zinc-blende InP in F-43m, O on P's site next to a vacancy of In, charge -2, atom: P with 3 In at 2.52 to 2.53 Å, 2.2 Å from the defect | HSE06 ΔSCF on r2SCAN geometries (remark: such values missed their lab check, which had only other elements; one k-point can split like atoms by about 0.3 eV) | P 2p core-electron binding energy shift (ΔCEBE) relative to the pristine lattice: -1.06 eV
zinc-blende SiGe in F-43m, P on Si's site next to interstitial H, an ordered alloy, charge 0, atom: P with 1 H at 1.49 Å and 4 Ge at 2.38 to 2.73 Å, part of the defect | HSE06 ΔSCF on r2SCAN geometries (remark: such values missed their lab check, which had only other elements; one k-point can split like atoms by about 0.3 eV) | P 2p core-level shift with respect to P_Ge in the +1 charge state: -0.53 eV
4H-SiC in P63mc, N on C's site next to P on Si's site, 4H polytype, charge 0, on the C site with 4 Si at 1.88 to 1.90 Å and the Si site with 4 C at 1.88 to 1.89 Å, atom: P with 3 C at 1.80 to 1.81 Å and 3 Si at 2.50 to 2.52 Å, part of the defect | HSE06 ΔSCF on r2SCAN geometries (remark: such values missed their lab check, which had only other elements) | P 2p core-level shift with respect to P_Si in the +1 charge state: -2.25 eV
beta-Si3N4 in P63/m, P on Si's site, charge -1, atom: P with 3 N at 1.72 to 1.77 Å, part of the defect | PBEsol ΔSCF on r2SCAN geometries (remark: such values missed their lab check, which had only other elements) | P 2p core-level shift with respect to P_Si in the +1 charge state: -3.20 eV
α-aluminum oxide in R3̄c, P_O, charge +1, atom: P with 1 O at 1.84 Å and 4 Al at 2.13 to 2.34 Å, part of the defect | PBEsol ΔSCF on r2SCAN geometries (remark: such values missed their lab check, which had only other elements) | P 2p core-level shift with respect to P_Al in the +2 charge state: -6.42 eV
wurtzite gallium nitride in P6₃mc, P_N–F_N, charge 0, atom: P with 4 Ga at 2.22 to 2.28 Å, part of the defect | PBEsol ΔSCF on r2SCAN geometries (remark: such values missed their lab check, which had only other elements) | P 2p core-level shift with respect to P_Ga in the +2 charge state: -5.67 eV